Simulation summary

We ran r2SCAN+U+rVV10 on KAgCrBr₆ (space group P312) and found that its plasma energy is 0.55 eV, its root mean square (RMS) electron velocity on the Fermi surface is 0.63 ×10⁵ m/s, its resistivity–mean free path product (ρλ) is 111 ×10⁻¹⁶ Ω m², its ωp,min is 0.50 eV, its ħω_p (max) is 0.58 eV and its resistivity–mean free path product along the best axis is 110 ×10⁻¹⁶ Ω m².
When Ta₂Ga₃Al₄ (space group C2/m) is calculated with r2SCAN, the plasma energy is 3.16 eV, the root mean square (RMS) electron velocity on the Fermi surface is 4.34 ×10⁵ m/s, the resistivity–mean free path product (ρλ) is 22.7 ×10⁻¹⁶ Ω m², the ωp,min is 2.79 eV, the ħω_p (max) is 3.59 eV and the resistivity–mean free path product along the best axis is 17.8 ×10⁻¹⁶ Ω m².